An O atom (bonded to 1 In, 1 Ga and 2 Zn; 2.87 Å from the defect) at an O vacancy (charge +2; the missing O was bonded to 2 In and 2 Zn; nearest metals In at 2.4 Å, Zn at 2.4 Å, Zn at 2.5 Å, In at 2.7 Å and Ga at 3.4 Å) in low-density a-InGaZnO4 (ρ = 5.24 g/cm³) was studied in r²SCAN (remark: such values missed their lab check; a learned potential made the glass), where its quadrupole coupling C_Q of ¹⁷O equals 3.00 MHz and its field-gradient asymmetry η equals 0.08.

Within harmonic transition-state theory on rev-vdW-DF2, the conversion of surface-bound TiCpCl3 and Al(CH3)2 into surface-bound TiCpCl2 and Al(CH3)2Cl on aluminum-terminated Al3Ti(110) (remark: this method missed its lab check on barriers; a lower minimum lies just before the saddle; further bonds break past the saddle) is found to have a log10 of the forward rate constant in s⁻¹ (200 °C, per site at unit coverages) of 12.0, a log10 of the forward rate constant in s⁻¹ (300 °C, per site at unit coverages) of 11.8 and a log10 of the forward rate constant in s⁻¹ (400 °C, per site at unit coverages) of 11.7.

Within rev-vdW-DF2 on r2SCAN+rVV10 geometries, one B atom on free-standing monolayer h-BN with a divacancy (remark: r2SCAN+rVV10 missed the one such barrier measured; only between two bound sites, not for getting free; leaving the opening costs more; changing places with one of the sheet's atoms may be far easier; partly strain, at r2SCAN+rVV10's lattice constant) is found to have a barrier to pass through the sheet from where it lands of 0.00 eV.

Within r2SCAN on HSE06 geometries, a N_O center in zircon-type ZrSiO4 (charge 0, spin 1/2, about Cs symmetry, nucleus: O with 1 Si at 1.62 Å and 2 Zr at 2.13 to 2.27 Å, 2.81 Å from the atom with the most spin, mean of 2 alike) (remark: in a test radical the isotropic part was over 25% off the all-electron value) is found to have an isotropic ¹⁷O hyperfine coupling a of -2.89 MHz and an axial ¹⁷O hyperfine coupling b (A∥ = a + 2b) of -3.17 MHz.

Within rev-vdW-DF2 on r2SCAN+rVV10 geometries, Li single atom + V_S(top) in free-standing 1T-HfS2 monolayer (remark: the same calculation in r2SCAN+rVV10 missed its lab check; a site away from the opening is lower) is found to have a binding energy (at its deepest site, against the free atom, positive if bound) of 2.58 eV and an energy relative to an adatom on the pristine sheet (at its deepest site) of 0.25 eV.

The reaction [C4H10O2Si]H* + RuO4 → [C4H10O2Si]ORuO2(OH)* at a full inhibitor layer of butyltrihydroxysilane (bound by Si(nBu)(OH)3 + H* → SiC4H11O2* + H2O; 2.8 per nm²) on amorphous SiO2 with 4.1 OH/nm² (1.45 nm² periodic slab, gas held at 10 Pa) was studied in transition-state theory on r2SCAN+rVV10 (remark: not checked against measurements; one patch of a glass that a learned potential made; the slab has a lower form; with estimated vibrations), where its Arrhenius activation energy of the reaction from the adsorbed state (250 °C) equals 1.06 eV, its log10 of the prefactor of the reaction from the adsorbed state in s⁻¹ (250 °C) equals 12.3, its log10 of the rate constant of the reaction from the adsorbed state in s⁻¹ (250 °C) equals 2.1, its log10 of the reverse rate constant in s⁻¹ (250 °C) equals -0.9 and its log10 of the forward rate per site in s⁻¹, ignoring the reverse reaction (250 °C) equals -5.6.

Within GGA-PBEsol, TiO2 in the rutile structure with Al on 2 of the Ti sites and 1 O site left vacant in 8 formula units (single SQS, zero stress, space group Cm, ideal rutile axes with a ≤ b) (remark: not checked against measurements; undoped rutile TiO2 comes out much too soft; includes local shifts around the defects) is found to have a mean polar displacement of Ti along a of 0.074 Å, a mean polar displacement of Ti along b of 0.074 Å, a mean polar displacement of Ti along c of 0.008 Å and an ionic polarization from formal charges of 9.2 μC/cm².

Within RPBE//r2SCAN+rVV10, the reaction Ga* + 3 F* + Al(CH3)3(g) → Ga vacancy + GaF2(CH3)(g) + AlF(CH3)2(g) at a top Ga atom (originally bonded to 3 F and 2 O) on fluorinated β-Ga2O3(010) with 11.6 F/nm² (in-plane supercell area: 1.37 nm2) (remark: r2SCAN+rVV10 missed its lab check on which materials etch; the surface is metastable, as it has a lower form) is found to have an overall reaction energy per atom removed of 0.65 eV.

NbF5 + SiH(CH3)3 → NbHF4 + SiF(CH3)3 (gas-phase ligand exchange) was studied in ωB97X-D3(BJ), where its Nb-H distance (new bond in the first product) equals 1.73 Å, its Nb-H Mayer bond order (new bond in the first product) equals 0.96, its Hirshfeld charge on the Nb in the first product equals 1.05 e, its Si-F distance (new bond in the second product) equals 1.62 Å, its Si-F Mayer bond order (new bond in the second product) equals 1.07 and its Hirshfeld charge on the Si in the second product equals 0.45 e.

wurtzite AlN containing 8.33 at.% scandium relative to total cations ((0001) epitaxial film, biaxial strain of 0%, alloy modelled by one Al44Sc4N48 SQS, spatially uniform P reversal passing through hexagonal BN-like layers) was studied in r2SCAN+rVV10 (remark: this method missed its lab check; real films switch at far lower fields), where its intrinsic coercive field from the path's steepest slope (forward) equals 35.2 MV/cm and its intrinsic coercive field from the path's steepest slope (backward) equals 35.2 MV/cm.

Within BEEF-vdW on rev-vdW-DF2 geometries, an ordered monolayer of the sulfonic acid C6H6O3S (R-SO3H → RSO3* + H*, R = phenyl, H* on a surface anion) on pristine anatase TiO2(101) (3.45 molecules/nm², 2 per cell) (remark: this kind of calculation missed its lab check; such changes were mostly too negative) is found to have a change in work function on coating (the step in the vacuum level, with no band bending) of -1.06 eV.

Within GGA-PBEsol, a Cr_In center in bixbyite In2O3 in Ia-3 (C2-symmetric In site, charge +1, 2 unpaired electrons) is found to have an on-site force constant of Cr (softest direction) of 16.0 eV/Å², an on-site force constant of Cr (intermediate direction) of 19.3 eV/Å² and an on-site force constant of Cr (stiffest direction) of 22.2 eV/Å².

An inhibitor layer of chlorotrimethylsilane (bound by SiMe3Cl + H* → SiC3H9* + HCl) on amorphous HfO2 with 6.7 OH per nm² (1.19 nm² cell) was studied in HSE06-D3(BJ)//r2SCAN+rVV10 (remark: r2SCAN+rVV10 missed its lab check on layers' densities and losses; one patch of a glass that a learned potential made), where its saturation coverage (until sites run out or further molecules gain over 0.5 eV less than the first) equals 2.5 molecules per nm².

A N_Al center in wurtzite AlN in P63mc (charge -1, spin 1/2, about Cs symmetry, nucleus: Al with 4 N at 1.87 to 2.06 Å, 3.12 Å from the atom with the most spin, mean of 2 alike) was studied in r2SCAN on HSE06 geometries (remark: the isotropic part lacks core polarization), where its isotropic ²⁷Al hyperfine coupling a equals 29.5 MHz and its axial ²⁷Al hyperfine coupling b (A∥ = a + 2b) equals 2.56 MHz.

Within r2SCAN+rVV10, an isolated W adatom on Cu(100) with 25% Si in the top layer (remark: this method missed its lab check on metal adatoms; the adatom is metastable, as it's lower once it enters or rearranges the surface; functionals disagree on its spin; the added element's arrangement is assumed) is found to have an adsorption energy from the free atom (negative if bound) of -3.704 eV.

Within HSE06 on r2SCAN geometries, an O atom (bonded to 1 In, 1 Ga and 1 Zn at 1.78 to 2.08 Å) in amorphous 1:2:1 indium-gallium-zinc oxide (defect-free quenched configuration #1) (remark: such values missed their lab check; a learned potential made the glass) is found to have a quadrupole coupling C_Q of ¹⁷O of 5.01 MHz.

An In atom (neighbours O at 2.15, 2.18, 2.19, 2.23, 2.23 and 2.32 Å; nearest metal Zn at 3.15 Å; 3.06 Å from the defect) at interstitial H (charge 0; as H on metal; nearest metals Zn at 2.0 Å, In at 2.2 Å, Zn at 2.6 Å, In at 2.8 Å and In at 3.1 Å) in amorphous 4:1:1 indium-gallium-zinc oxide was studied in HSE06 on r2SCAN geometries (remark: a learned potential made the glass; the structure isn't a minimum in HSE06; this method's Ga and In couplings were 30 to 70% too small in two measured radicals; the isotropic part lacks core polarization; this form is never the stable one in HSE06), where its isotropic ¹¹⁵In hyperfine coupling equals -31.7 MHz, its principal ¹¹⁵In hyperfine value (smallest in size) equals -30.8 MHz, its principal ¹¹⁵In hyperfine value (middle in size) equals -31.7 MHz and its principal ¹¹⁵In hyperfine value (largest in size) equals -32.4 MHz.

Within r2SCAN with HSE06 band edges, an O_i center in zinc-blende CdS (remark: a lower state may be missing; a charge may not be stable) is found to have a lowest stable charge of -2 e.

electron-impact cracking of CHF2CF2CHF2 gas to CHF2CF2⁺ + CHF2 + 2e⁻ (parent molecule: 1,1,2,2,3,3-hexafluoropropane) was studied in r2SCAN-D4//ωB97X-D3(BJ), where its thermochemical threshold energy at 0 K equals 12.56 eV.

cation-codoped polar orthorhombic HfO2 containing Al (3.12% of cation sites) and Ta (3.12% of cation sites) (fully relaxed (zero stress), one Hf30AlTaO64 SQS realization, single ferroelectric domain, Voigt axes 1 ∥ long lattice vector and 3 ∥ P counted from fluorite) was studied in LDA (remark: not checked against measurements), where its elastic constant C44 equals 93 GPa, its elastic constant C55 equals 97 GPa and its elastic constant C66 equals 136 GPa.

the gas-phase dissociation ZnH(tBu)⁻ → Zn(tBu) + H⁻ was studied in ωB97M-V//ωB97X-D3(BJ) (remark: not checked against measurements; the ion is at best metastable), where its dissociation energy at 0 K equals 2.12 eV.

Within scalar-relativistic r2SCAN, a pair of neutral Mg and Cd atoms in vacuum (classical trajectories on the repulsive branch of the lowest potential curve found, at the stated c.m. energy) (remark: not checked against measurements) is found to have a momentum-transfer cross section (at 100 eV) of 3.69 Å², a momentum-transfer cross section (at 300 eV) of 2.22 Å², a momentum-transfer cross section (at 1000 eV) of 1.09 Å² and a momentum-transfer cross section (at 3000 eV) of 0.517 Å².

Within r²SCAN, a Hf_Mg center in normal spinel MgAl2O4 (remark: the spin is unsure) is found to have a unpaired electrons (charge +2) of 0.0, a unpaired electrons (charge +1) of 1, a unpaired electrons (charge 0) of 2, a local moment on the Hf atom (charge +1, in its PAW sphere) of 0.57 μB and a local moment on the Hf atom (charge 0, in its PAW sphere) of 1.01 μB.

Within CCSD(T)//ωB97X-D3(BJ), the gas-phase dissociative electron attachment e⁻ + SiH3(NC4H8) → SiH2(NC4H8) + H⁻ (ligand: pyrrolidino) (remark: not checked against measurements) is found to have a thermochemical threshold energy at 0 K of 3.07 eV.